| crystal | symmetry | case | theory | remark | result |
|---|---|---|---|---|---|
| BaLaN₃Nb₂O₃ | Pc, No. 7 | - | HSE06 | - | computed least direct gap 2.37 eV; computed band gap with spin-orbit coupling 2.36 eV; density 6.66 g/cm³; energy above competing phases 10 meV/atom |
| GaIn₃K₄P₄ | Pm, No. 6 | - | r2SCAN | - | bulk modulus 31 GPa |
| Y3NTe3 | P21/c | - | r2SCAN+rVV10 | - | shear modulus 24 GPa; Young's modulus 62 GPa |
| Al₆B₈Be₂O₂₇Sr₄ | R32, No. 155 | - | r2SCAN | - | volume 14.1 Å³/atom |
| F₄MgMn | P2₁/c, No. 14 | - | r2SCAN+U | - | largest atomic moment 4.24 μB; magnetisation 0.00 T; lead of parallel spins over the best other order -9 meV per magnetic atom |
| As₂Lu₃Se | Immm, No. 71 | (010) surface | r2SCAN | - | work function 2.92 eV |
| IrRe | Pmma, No. 51 | - | r2SCAN | - | spin polarisation of the current, negative for the minority spin 0.00 %; lowest plasma frequency of any direction 4.58 eV; highest plasma frequency of any direction 6.73 eV; resistivity times mean free path 9.6 10⁻¹⁶ Ω m²; resistivity times mean free path, along the best axis 8.0 10⁻¹⁶ Ω m²; resistivity times mean free path, along the worst axis 16.3 10⁻¹⁶ Ω m² |
| B₂CrO₆Sc | R-3, No. 148 | - | r2SCAN+U | the magnetic order is undecided | largest atomic moment 2.48 μB; magnetisation 0.37 T; lead of parallel spins over the best other order 0.0 meV per magnetic atom |
| Ga₂MgTe₄ | Pc, No. 7 | wavelength: 430, thickness: 400, diameter: 20, bias: 0.8, gap: HSE06, bands: semilocal | a photodiode's simulation (drift-diffusion, with HSE06's gap and AMSET on r2SCAN's bands) | - | photodiode bandwidth 20.10 GHz; quantum efficiency at 430 nm 100 %; bandwidth-efficiency product 20.10 GHz; saturation current density 2301.0 A/cm² |
| Rh₂Se₄Zn | Fd-3m, No. 227 | temperature: 300 | Boltzmann equation in r2SCAN | - | mean lattice thermal conductivity in r2SCAN at 300 K 14.0 W/(m K); lattice thermal conductivity in its worst direction at 300 K by the Boltzmann equation in r2SCAN 14.00 W/(m K); ratio of the best direction's lattice thermal conductivity to the worst's at 300 K by the Boltzmann equation in r2SCAN 1.00; mean width of the phonons, as a share of their frequency, at 300 K by the Boltzmann equation in r2SCAN 0.70 %; share of the lattice thermal conductivity that is tunnelling between modes at 300 K by the Boltzmann equation in r2SCAN 1.79 % |
| C₂NbTa | P6₃/mmc, No. 194 | - | r2SCAN | - | formation energy -0.69 eV/atom |
| Rh2Si | Fm-3m | - | r2SCAN | - | bulk modulus 226 GPa |
| B₄C₂LuNi₄Sc | P4/mmm, No. 123 | spin-orbit: if heavy | Eliashberg theory (on r2SCAN's linear response, with PBEsol's spin-orbit correction) | - | coherence length without defects in r2SCAN, with any correction for spin-orbit coupling 11 nm; spread of the superconducting gap over the Fermi surface in r2SCAN, with any correction for spin-orbit coupling 71 %; product of λ and the phonons' mean square energy in r2SCAN, with any correction for spin-orbit coupling 1528 meV² |
| AlBN₂ | I-42d, No. 122 | temperature: 300, grain: 20 | r2SCAN | - | lattice thermal conductivity in its best direction at 300 K by the Boltzmann equation in r2SCAN 120.11 W/(m K); mean lattice thermal conductivity with one isotope of each element at 300 K by the Boltzmann equation in r2SCAN 115.83 W/(m K); share of the heat-carrying phonons' scattering that is by four-phonon collisions at 300 K by the Boltzmann equation in r2SCAN 1.0 %; free path beyond which half of the heat is carried at 300 K by the Boltzmann equation in r2SCAN 143.9 nm; lattice thermal conductivity along a at 300 K by the Boltzmann equation in r2SCAN 120.11 W/(m K); lattice thermal conductivity along b at 300 K by the Boltzmann equation in r2SCAN 120.11 W/(m K) |
| Cs₃GaO₃ | P2₁/c, No. 14 | (010) surface | r2SCAN | - | surface energy 0.28 J/m2 |
| CrMoSe2S2 | Pmc21 | - | HSE06 | - | computed band gap 0.85 eV |
| BiGeInSnTe₆ | P-3, No. 147 | - | r2SCAN+rVV10 | - | formation energy -0.23 eV/atom |
| B₃GeK | Cmcm, No. 63 | - | r2SCAN | - | net magnetic moment 0.00 μB/atom |
| P₂Sn₂Sr | R-3m, No. 166 | (0001) surface | r2SCAN+rVV10 | - | ionization energy 3.92 eV |
| 1T-ZrSe2 | P-3m1 | - | a model fitted to full electron-phonon transport (PBEsol, on bands fitted to HSE06's) | - | peak power factor with electrons 12 μW/(cm K²) |
| BaOs₂Si₂ | I4/mmm, No. 139 | (001) surface | r2SCAN | - | surface energy 0.95 J/m2 |
| AgGaP₄Si₂ | I-42m, No. 121 | - | r2SCAN+rVV10 | - | density 3.83 g/cm³; energy above competing phases 48 meV/atom; cohesive energy 3.95 eV/atom |
| RhIrP | F-43m | - | r2SCAN | - | computed band gap 0.00 eV |
| STa | R-3m, No. 166 | - | r2SCAN | - | formation energy -0.93 eV/atom |